RbMgAgTe<sub>2</sub> (I-4m2, #119)
functional: LDA
energy of formation: -0.8 eV per atom

RbIn<sub>4</sub>I<sub>5</sub> (I4/m, #87)
functional: SG4
remark: doubtful: it includes the strain energy of another functional's geometry
energy of formation: -0.6 eV per atom